Calculated properties

With PET-OMat-S (machine-learned potential), we obtain for Rb$_2$CP$_2$ (space group C2/m) (remark: without LO-TO splitting) a highest zone-center phonon frequency of 1275 cm⁻¹.

Calculations on the Ni-Al compound Ni$_5$Al$_3$ (space group Cmmm) (biaxial ε$_∥$ = +3%, (010) plane) with r²SCAN yield a volume of 11.6 Å³ per atom.

With MACE-MPA-0 (machine-learned potential), we obtain for tetrataenite (FeNi) (uniaxial strain ∥ [100]: +3%) a lowest optical phonon at the zone centre (negative if imaginary) of 166.8 cm⁻¹.

Calculations on Hg$_2$CuBSe$_4$ (space group I$\bar{4}$) with WC yield a formation energy of -0.16 eV per atom.